First-principles data

In4GaNAs4 (space group #82); PET-OMAD-S (machine-learned potential) (remark: without LO-TO splitting); highest zone-center phonon frequency: 470 cm⁻¹
orthorhombic LaGaO3 (space group Pnma), +2.4% shear strain between [100] and [010]; r2SCAN (remark: without LO-TO splitting); highest zone-center phonon frequency: 715 cm⁻¹
Ba2CuO2F2 (space group #139), +1.8% shear strain between [110] and [001]; HSE06 (remark: without LO-TO splitting); highest zone-center phonon frequency: 519 cm⁻¹
ZrVNbN3 (space group #156), on the lattice of ZrTiNbN3; r2SCAN (remark: without LO-TO splitting); highest zone-center phonon frequency: 523 cm⁻¹
TaSb4 (space group C2/c), on the lattice of VSb4; r2SCAN (remark: doubtful: it relaxed to a cell whose proportions differ from the given one's by over 8%; without LO-TO splitting); highest zone-center phonon frequency: 193 cm⁻¹
BaZnS2 (space group #166); PBEsol (remark: without LO-TO splitting); highest zone-center phonon frequency: 474 cm⁻¹
GaAl3As3Sb (space group #156); PBEsol (remark: without LO-TO splitting); highest zone-center phonon frequency: 370 cm⁻¹
Ca2BiSb2 (space group #71); rev-vdW-DF2 (remark: without LO-TO splitting); highest zone-center phonon frequency: 180 cm⁻¹
LaThN2I (space group #11); r2SCAN (remark: without LO-TO splitting); highest zone-center phonon frequency: 601 cm⁻¹
HfZr2 (space group #191), -1.5% biaxial strain in the (0001) plane, other dimensions held; HSE06 (remark: without LO-TO splitting); highest zone-center phonon frequency: 162 cm⁻¹
TaVIr6Al4 (space group #139); HSE06 (remark: without LO-TO splitting); highest zone-center phonon frequency: 407 cm⁻¹
MgAs2 (space group #98), at 1 GPa; r2SCAN (remark: without LO-TO splitting); highest zone-center phonon frequency: 302 cm⁻¹